DFT (PBEsol) gives P substituting for O (site 1 of 2) in Mn2FeMoO6 [R3] (1 in 24) (remark: doubtful) a lattice parameter along the a axis of 4.969 angstrom, a c-axis length of 14.33 angstrom, a mean dopant-site bond length (CN = 4) of 2.185 angstrom and a relative change in volume per atom of 2.560 %.
r2SCAN meta-GGA gives a gallium substitutional on zinc (site 3 of 3) in Ba₂PdZn₄Ge₃ [C222] (1 out of 12) a lattice parameter along the a axis of 6.380 angstrom, a unit-cell parameter b of 6.390 angstrom, a c-axis length of 10.47 angstrom, a mean dopant-site bond length (CN = 5) of 2.603 angstrom and a relative change in volume per atom of 0.363 %.
r2SCAN meta-GGA gives KAgF₅ [C2/m] a lattice parameter along the a axis of 9.008 angstrom, a unit-cell parameter b of 4.160 angstrom, a c-axis length of 5.990 angstrom, a ρ of 3.898 g/cc, an average nearest-neighbor distance of 2.055 angstrom and a β angle of the conventional unit cell of 113.3 °.
r2SCAN meta-GGA predicts that a tin substitutional on tantalum (next to 5 Pd and 9 Ta) in Ta₅Pd₂ [I4/mmm] (1 out of 25) has a lattice parameter along the a axis of 3.302 angstrom, a c-axis length of 22.02 angstrom, a mean dopant-site bond length (CN = 14) of 3.028 angstrom and a relative change in volume per atom of 0.366 %.
HSE06 hybrid DFT predicts that Rb₃LaCl₆ [C2/m] has a lattice parameter along the a axis of 13.87 angstrom, a unit-cell parameter b of 8.181 angstrom, a c-axis length of 8.117 angstrom, a ρ of 2.641 g/cc, an average nearest-neighbor distance of 2.936 angstrom and a β angle of the conventional unit cell of 123.9 °.
r2SCAN meta-GGA gives Ti₄IrAu [P4/mmm] a lattice parameter along the a axis of 3.037 angstrom, a c-axis length of 10.51 angstrom, a ρ of 9.943 g/cc, an average nearest-neighbor distance of 2.746 angstrom and a separation of the closest pair of atoms of 2.683 angstrom.
r2SCAN+rVV10 predicts that a phosphorus substitutional on molybdenum in MoO₃-II [P2₁/m] (6.25% P-doped) has a lattice parameter along the a axis of 3.923 angstrom, a unit-cell parameter b of 3.606 angstrom, a c-axis length of 7.272 angstrom, a mean dopant-site bond length (CN = 4) of 1.556 angstrom and a relative change in volume per atom of 1.317 %.
r2SCAN meta-GGA predicts that a cadmium substitutional on thallium in TlO₄Br [Pnma] (1 out of 4) has a lattice parameter along the a axis of 9.052 angstrom, a unit-cell parameter b of 5.785 angstrom, a c-axis length of 7.751 angstrom, a mean dopant-site bond length (CN = 10) of 2.841 angstrom and a relative change in volume per atom of -4.301 %.